Calculated properties

Task: estimate the DD-r2SCAN + one-dimensional multiphonon theory with HSE06 coupling result for interstitial Co (Co_i) in m-HfO2 (spin magnetic moments of 1 and 2 μB in charge states +2 and +1, respectively) (remark: a lower electronic state was found; other routes probably dominate; such values missed their lab check badly, and real capture can be far faster).
Answer: σ_n (direct multiphonon, 300 K, q = +2) 5.2e-24 cm²